A Zn atom (bonded to 4 O; 3.37 Å from the defect) at interstitial H (charge -1; as H on metal; nearest metals Zn at 1.7 Å, In at 1.8 Å, Zn at 2.7 Å, Zn at 2.8 Å and Zn at 3.0 Å) in amorphous multicomponent oxide with In, Ga and Zn cations in a mole ratio of 2:1:3 was studied in r²SCAN (remark: not checked against measurements; a learned potential made the glass; usually not the lowest form at this charge; includes a lasting rearrangement of the glass; without the cell's charged background, about 0.2 eV higher per unit of positive charge; with the core hole its sign may differ), where its initial-state ΔBE(Zn 1s) vs. the Zn mean in the defect-free film equals 0.11 eV and its initial-state ΔBE(Zn 1s) vs. the same atom without the defect equals -0.09 eV.
A Zn atom (bonded to 4 O; 3.45 Å from the defect) at an O vacancy (charge +2; the missing O was bonded to 4 Zn; nearest metals Zn at 2.2 Å, Zn at 2.2 Å, Zn at 2.3 Å, Zn at 2.6 Å and In at 2.9 Å) in amorphous indium zinc oxide with an atomic In:Zn ratio of 1:5 was studied in r²SCAN (remark: not checked against measurements; a learned potential made the glass; without the cell's charged background, about 0.2 eV higher per unit of positive charge; with the core hole its sign may differ), where its initial-state ΔBE(Zn 1s) vs. the Zn mean in the defect-free film equals -0.03 eV and its initial-state ΔBE(Zn 1s) vs. the same atom without the defect equals -0.25 eV.
A Zn atom (bonded to 4 O; 3.97 Å from the defect) at interstitial H (charge -1; as H on metal; nearest metals Ga at 1.6 Å, Zn at 1.8 Å, Zn at 3.0 Å, Ga at 3.4 Å and Ga at 3.4 Å) in amorphous gallium zinc oxide with an atomic Ga:Zn ratio of 2:1 was studied in r²SCAN (remark: not checked against measurements; a learned potential made the glass; usually not the lowest form at this charge; without the cell's charged background, about 0.2 eV higher per unit of positive charge; with the core hole its sign may differ), where its initial-state ΔBE(Zn 1s) vs. the Zn mean in the defect-free film equals -0.19 eV and its initial-state ΔBE(Zn 1s) vs. the same atom without the defect equals -0.03 eV.
Within r²SCAN, a Zn atom (bonded to 4 O; 3.42 Å from the defect) at interstitial H (charge -1; as a hydroxyl; nearest metals Zn at 2.4 Å, Zn at 2.5 Å, Ga at 2.6 Å, Zn at 2.7 Å and Ga at 3.2 Å) in amorphous gallium zinc oxide with an atomic Ga:Zn ratio of 1:2 (remark: not checked against measurements; a learned potential made the glass; the structure isn't a minimum in HSE06; metals trap two of the electrons, and in HSE06 such forms are almost never as stable as charge +1; includes a lasting rearrangement of the glass; without the cell's charged background, about 0.2 eV higher per unit of positive charge; with the core hole its sign may differ) is found to have an initial-state ΔBE(Zn 1s) vs. the Zn mean in the defect-free film of -0.01 eV and an initial-state ΔBE(Zn 1s) vs. the same atom without the defect of 0.42 eV.
A Zn atom (bonded to 4 O; 3.28 Å from the defect) at an O vacancy with one H 4.1 Å away (charge -1; as H on metal; the missing O was bonded to 2 In and 2 Zn; the metals nearest to the vacant site are Zn at 1.6 Å, In at 1.8 Å, In at 2.5 Å, In at 3.1 Å and Zn at 3.3 Å) in amorphous indium zinc oxide with an atomic In:Zn ratio of 1:1 was studied in r²SCAN (remark: not checked against measurements; a learned potential made the glass; metals trap two of the electrons, and in HSE06 such forms are almost never as stable as charge +1; without the cell's charged background, about 0.2 eV higher per unit of positive charge; with the core hole its sign may differ), where its initial-state ΔBE(Zn 1s) vs. the Zn mean in the defect-free film equals 0.19 eV and its initial-state ΔBE(Zn 1s) vs. the same atom without the defect equals -0.05 eV.
A Zn atom (bonded to 4 O; 3.78 Å from the defect) at an O vacancy (charge +2; the missing O was bonded to 1 Ga and 3 Zn; nearest metals Zn at 1.8 Å, Zn at 2.1 Å, Zn at 2.3 Å, Ga at 2.5 Å and Zn at 3.2 Å) in amorphous gallium zinc oxide with an atomic Ga:Zn ratio of 1:5 was studied in r²SCAN (remark: not checked against measurements; a learned potential made the glass; without the cell's charged background, about 0.2 eV higher per unit of positive charge; with the core hole its sign may differ), where its initial-state ΔBE(Zn 1s) vs. the Zn mean in the defect-free film equals 0.29 eV and its initial-state ΔBE(Zn 1s) vs. the same atom without the defect equals 0.30 eV.
Within r²SCAN, a Zn atom (bonded to 4 O; 3.50 Å from the defect) at an O vacancy (charge +2; the missing O was bonded to 1 Ga and 2 Zn; nearest metals Zn at 2.3 Å, Zn at 2.4 Å, Ga at 2.5 Å, Zn at 2.9 Å and Ga at 3.0 Å) in amorphous In-Ga-Zn oxide (In:Ga:Zn = 1:3:6) (remark: not checked against measurements; a learned potential made the glass; without the cell's charged background, about 0.2 eV higher per unit of positive charge; with the core hole its sign may differ) is found to have an initial-state ΔBE(Zn 1s) vs. the Zn mean in the defect-free film of 0.12 eV and an initial-state ΔBE(Zn 1s) vs. the same atom without the defect of 0.08 eV.
A Zn atom (bonded to 4 O; 3.07 Å from the defect) at interstitial H (charge -1; as H on metal; nearest metals Zn at 1.7 Å, In at 2.2 Å, In at 2.4 Å, Zn at 3.1 Å and In at 3.1 Å) in amorphous In-Zn oxide (In:Zn = 5:1) was studied in r²SCAN (remark: not checked against measurements; a learned potential made the glass; usually not the lowest form at this charge; includes a lasting rearrangement of the glass; without the cell's charged background, about 0.2 eV higher per unit of positive charge; with the core hole its sign may differ), where its initial-state ΔBE(Zn 1s) vs. the Zn mean in the defect-free film equals -0.38 eV and its initial-state ΔBE(Zn 1s) vs. the same atom without the defect equals -0.04 eV.
A Zn atom (bonded to 4 O; 3.76 Å from the defect) at interstitial H (charge -1; as H on metal; nearest metals Zn at 1.6 Å, Zn at 1.7 Å, Zn at 2.7 Å, In at 2.9 Å and Zn at 3.2 Å) in amorphous indium zinc oxide with an atomic In:Zn ratio of 1:3 was studied in r²SCAN (remark: not checked against measurements; a learned potential made the glass; usually not the lowest form at this charge; includes a lasting rearrangement of the glass; without the cell's charged background, about 0.2 eV higher per unit of positive charge; with the core hole its sign may differ), where its initial-state ΔBE(Zn 1s) vs. the Zn mean in the defect-free film equals -0.23 eV and its initial-state ΔBE(Zn 1s) vs. the same atom without the defect equals 0.14 eV.
Within r²SCAN, a Zn atom (bonded to 4 O; 3.91 Å from the defect) at an O vacancy holding one H (charge +1; as H on metal; the missing O was bonded to 3 In; nearest metals In at 2.0 Å, In at 2.3 Å, In at 3.4 Å, In at 3.6 Å and In at 3.8 Å) in amorphous indium zinc oxide with an atomic In:Zn ratio of 2:1 (remark: not checked against measurements; a learned potential made the glass; without the cell's charged background, about 0.2 eV higher per unit of positive charge; with the core hole its sign may differ) is found to have an initial-state ΔBE(Zn 1s) vs. the Zn mean in the defect-free film of 0.00 eV and an initial-state ΔBE(Zn 1s) vs. the same atom without the defect of 0.01 eV.
Within r²SCAN, a Zn atom (bonded to 5 O; to 4 O without the defect; 3.60 Å from the defect) at interstitial H (charge -1; as H on metal; nearest metals Ga at 1.6 Å, Zn at 1.7 Å, Zn at 2.7 Å, Ga at 2.7 Å and Ga at 3.2 Å) in amorphous Ga-Zn oxide (Ga:Zn = 1:1) (remark: not checked against measurements; a learned potential made the glass; usually not the lowest form at this charge; includes a lasting rearrangement of the glass; without the cell's charged background, about 0.2 eV higher per unit of positive charge; with the core hole its sign may differ) is found to have an initial-state ΔBE(Zn 1s) vs. the Zn mean in the defect-free film of -0.51 eV and an initial-state ΔBE(Zn 1s) vs. the same atom without the defect of -0.51 eV.
Within r²SCAN, a Zn atom (bonded to 5 O; 3.89 Å from the defect) at an O vacancy (charge 0; the missing O was bonded to 1 In, 1 Ga and 1 Zn; nearest metals Zn at 2.1 Å, In at 2.3 Å, Ga at 2.5 Å, Ga at 2.6 Å and Zn at 3.2 Å) in amorphous multicomponent oxide with In, Ga and Zn cations in a mole ratio of 3:2:1 (remark: not checked against measurements; a learned potential made the glass; with the core hole its sign may differ) is found to have an initial-state ΔBE(Zn 1s) vs. the Zn mean in the defect-free film of -0.41 eV and an initial-state ΔBE(Zn 1s) vs. the same atom without the defect of -0.08 eV.
A Zn atom (bonded to 4 O; 2.55 Å from the defect) at interstitial H (charge -1; as a hydroxyl; nearest metals Zn at 2.5 Å, Zn at 2.6 Å, Ga at 2.7 Å, In at 2.9 Å and Zn at 3.0 Å) in amorphous In-Ga-Zn oxide (In:Ga:Zn = 1:1:2) was studied in r²SCAN (remark: not checked against measurements; a learned potential made the glass; metals trap two of the electrons, and in HSE06 such forms are almost never as stable as charge +1; includes a lasting rearrangement of the glass; without the cell's charged background, about 0.2 eV higher per unit of positive charge; with the core hole its sign may differ), where its initial-state ΔBE(Zn 1s) vs. the Zn mean in the defect-free film equals 0.59 eV and its initial-state ΔBE(Zn 1s) vs. the same atom without the defect equals 0.60 eV.
Within r²SCAN, a Zn atom (bonded to 5 O; to 4 O without the defect; 2.64 Å from the defect) at interstitial H (charge -1; as a hydroxyl; nearest metals Zn at 2.3 Å, Zn at 2.6 Å, In at 2.7 Å, In at 2.9 Å and In at 2.9 Å) in amorphous multicomponent oxide with In, Ga and Zn cations in a mole ratio of 5:1:6 (remark: not checked against measurements; a learned potential made the glass; it may ionize in a larger cell; metals trap two of the electrons, and in HSE06 such forms are almost never as stable as charge +1; includes a lasting rearrangement of the glass; without the cell's charged background, about 0.2 eV higher per unit of positive charge; with the core hole its sign may differ) is found to have an initial-state ΔBE(Zn 1s) vs. the Zn mean in the defect-free film of -0.01 eV and an initial-state ΔBE(Zn 1s) vs. the same atom without the defect of -0.42 eV.
A Zn atom (neighbours O at 1.94, 2.06 and 2.13 Å; H at 1.61 Å; nearest metal Zn at 2.83 Å; 1.61 Å from the defect) at an O vacancy with one H 2.1 Å away (charge -1; as H on metal; the missing O was bonded to 2 Ga and 1 Zn; the metals nearest to the vacant site are Ga at 1.6 Å, Zn at 1.9 Å, Ga at 1.9 Å, Ga at 2.7 Å and Zn at 3.4 Å) in amorphous multicomponent oxide with In, Ga and Zn cations in a mole ratio of 2:1:1 was studied in r²SCAN (remark: not checked against measurements; a learned potential made the glass; it may ionize in a larger cell; metals trap two of the electrons, and in HSE06 such forms are almost never as stable as charge +1; without the cell's charged background, about 0.2 eV higher per unit of positive charge; with the core hole its sign may differ), where its initial-state ΔBE(Zn 1s) vs. the Zn mean in the defect-free film equals 0.94 eV and its initial-state ΔBE(Zn 1s) vs. the same atom without the defect equals 0.78 eV.
Within r²SCAN, a Zn atom (bonded to 4 O; 3.96 Å from the defect) at an O vacancy (charge 0; the missing O was bonded to 3 In and 1 Ga; nearest metals In at 1.7 Å, In at 2.3 Å, Ga at 2.5 Å, Ga at 2.8 Å and In at 2.8 Å) in amorphous multicomponent oxide with In, Ga and Zn cations in a mole ratio of 2:3:1 (remark: not checked against measurements; a learned potential made the glass; with the core hole its sign may differ) is found to have an initial-state ΔBE(Zn 1s) vs. the Zn mean in the defect-free film of 0.50 eV and an initial-state ΔBE(Zn 1s) vs. the same atom without the defect of 0.27 eV.
Within r²SCAN, a Zn atom (bonded to 3 O and 1 H; to 4 O without the defect; 1.67 Å from the defect) at an O vacancy holding one H (charge +1; as H on metal; the missing O was bonded to 1 Ga and 3 Zn; nearest metals Zn at 2.0 Å, Zn at 2.2 Å, Ga at 2.3 Å, Zn at 2.7 Å and Zn at 3.3 Å) in amorphous multicomponent oxide with In, Ga and Zn cations in a mole ratio of 2:1:2 (remark: not checked against measurements; a learned potential made the glass; without the cell's charged background, about 0.2 eV higher per unit of positive charge; with the core hole its sign may differ) is found to have an initial-state ΔBE(Zn 1s) vs. the Zn mean in the defect-free film of 0.11 eV and an initial-state ΔBE(Zn 1s) vs. the same atom without the defect of 0.26 eV.
Within r²SCAN, a Zn atom (bonded to 4 O; 3.00 Å from the defect) at an O vacancy (charge 0; the missing O was bonded to 3 Zn; nearest metals Zn at 1.6 Å, Zn at 1.7 Å, Zn at 2.1 Å, Zn at 3.0 Å and Zn at 3.0 Å) in amorphous multicomponent oxide with In, Ga and Zn cations in a mole ratio of 1:1:4 (remark: not checked against measurements; a learned potential made the glass; with the core hole its sign may differ) is found to have an initial-state ΔBE(Zn 1s) vs. the Zn mean in the defect-free film of -0.30 eV and an initial-state ΔBE(Zn 1s) vs. the same atom without the defect of 0.19 eV.
A Zn atom (bonded to 4 O; 3.34 Å from the defect) at interstitial H (charge -1; as H on metal; nearest metals Ga at 1.5 Å, Ga at 2.7 Å, Ga at 2.8 Å, Ga at 3.2 Å and Zn at 3.3 Å) in InGaZnO₄ in a low-density amorphous state at 5.53 g/cm³ was studied in r²SCAN (remark: not checked against measurements; a learned potential made the glass; usually not the lowest form at this charge; includes a lasting rearrangement of the glass; without the cell's charged background, about 0.2 eV higher per unit of positive charge; with the core hole its sign may differ), where its initial-state ΔBE(Zn 1s) vs. the Zn mean in the defect-free film equals 0.10 eV and its initial-state ΔBE(Zn 1s) vs. the same atom without the defect equals 0.08 eV.
Within r²SCAN, a Zn atom (bonded to 5 O; 2.53 Å from the defect) at interstitial H (charge -1; as H on metal; nearest metals In at 1.8 Å, In at 2.0 Å, Zn at 2.5 Å, Zn at 2.7 Å and In at 2.9 Å) in amorphous multicomponent oxide with In, Ga and Zn cations in a mole ratio of 5:1:3 (remark: not checked against measurements; a learned potential made the glass; usually not the lowest form at this charge; without the cell's charged background, about 0.2 eV higher per unit of positive charge; with the core hole its sign may differ) is found to have an initial-state ΔBE(Zn 1s) vs. the Zn mean in the defect-free film of 0.11 eV and an initial-state ΔBE(Zn 1s) vs. the same atom without the defect of 0.13 eV.
A Zn atom (bonded to 4 O and 1 H; to 4 O without the defect; 1.99 Å from the defect) at an O vacancy with one H 2.8 Å away (charge -1; as H on metal; the missing O was bonded to 1 In, 1 Ga and 2 Zn; the metals nearest to the vacant site are Ga at 1.5 Å, In at 1.8 Å, Zn at 2.7 Å, Zn at 2.9 Å and Zn at 3.0 Å) in amorphous In-Ga-Zn oxide (In:Ga:Zn = 3:1:2) was studied in r²SCAN (remark: not checked against measurements; a learned potential made the glass; it may ionize in a larger cell; metals trap two of the electrons, and in HSE06 such forms are almost never as stable as charge +1; without the cell's charged background, about 0.2 eV higher per unit of positive charge; with the core hole its sign may differ), where its initial-state ΔBE(Zn 1s) vs. the Zn mean in the defect-free film equals -0.01 eV and its initial-state ΔBE(Zn 1s) vs. the same atom without the defect equals -0.09 eV.
A Zn atom (bonded to 4 O; 2.76 Å from the defect) at two interstitial H from a split H2 (charge 0; as one H on metal and a hydroxyl; the metals nearest to either H are Ga at 1.6 Å, Ga at 2.4 Å, Ga at 2.5 Å, Zn at 2.8 Å and Ga at 3.0 Å) in amorphous gallium zinc oxide with an atomic Ga:Zn ratio of 5:1 was studied in r²SCAN (remark: not checked against measurements; a learned potential made the glass; with the core hole its sign may differ), where its initial-state ΔBE(Zn 1s) vs. the Zn mean in the defect-free film equals -0.11 eV and its initial-state ΔBE(Zn 1s) vs. the same atom without the defect equals -0.08 eV.
A Zn atom (bonded to 4 O; 3.48 Å from the defect) at an O vacancy holding one H (charge +1; as H on metal; the missing O was bonded to 4 Zn; nearest metals Zn at 1.9 Å, Zn at 1.9 Å, Zn at 2.4 Å, Zn at 3.1 Å and Zn at 3.2 Å) in amorphous indium zinc oxide with an atomic In:Zn ratio of 1:2 was studied in r²SCAN (remark: not checked against measurements; a learned potential made the glass; without the cell's charged background, about 0.2 eV higher per unit of positive charge; with the core hole its sign may differ), where its initial-state ΔBE(Zn 1s) vs. the Zn mean in the defect-free film equals 0.23 eV and its initial-state ΔBE(Zn 1s) vs. the same atom without the defect equals 0.14 eV.
A Zn atom (bonded to 4 O; to 5 O without the defect; 2.57 Å from the defect) at an O vacancy with one H 3.6 Å away (charge -1; as H on metal; the missing O was bonded to 2 In and 1 Zn; the metals nearest to the vacant site are In at 1.6 Å, In at 2.1 Å, In at 2.2 Å, Zn at 2.6 Å and Zn at 3.1 Å) in amorphous multicomponent oxide with In, Ga and Zn cations in a mole ratio of 3:1:1 was studied in r²SCAN (remark: not checked against measurements; a learned potential made the glass; it may ionize in a larger cell; metals trap two of the electrons, and in HSE06 such forms are almost never as stable as charge +1; without the cell's charged background, about 0.2 eV higher per unit of positive charge; with the core hole its sign may differ), where its initial-state ΔBE(Zn 1s) vs. the Zn mean in the defect-free film equals 0.60 eV and its initial-state ΔBE(Zn 1s) vs. the same atom without the defect equals 0.46 eV.